First-principles data

Crystal & System & Theory & Remark & Peak absorption cross section at the oxygen K edge (1st peak out of 3) [Mb] & σ_abs at O K-edge peak 2 of 3 [Mb] & σ_abs at the 3rd of 3 O K-edge peaks [Mb] \\
\hline
amorphous-phase InGaZnO4 & O atom (neighbours Ga at 1.90 Å (which has 4 O), Zn at 2.04 Å (5 O), Zn at 2.12 Å (5 O), In at 2.17 Å (6 O)), defect-free quenched configuration #5, spectral broadening 1 eV, measured ZnO peak used as the energy calibration standard & r2SCAN with half a core hole & not checked against measurements; a learned potential made the glass & 1.31 & 1.01 & 0.86 \\